low-density non-crystalline InGaZnO4 (mass density 5.53 g/cm³), O atom (bonded to 1 In, 1 Ga and 1 Zn; 3.15 Å from the defect) at an O vacancy (charge 0; the missing O was bonded to 1 In, 1 Ga and 2 Zn; nearest metals Ga at 1.6 Å, Zn at 1.8 Å, In at 2.2 Å, Zn at 2.6 Å and Ga at 3.5 Å) by HSE06 on r2SCAN geometries (remark: such values missed their lab check; a learned potential made the glass) → NQCC C_Q for ¹⁷O 5.40 MHz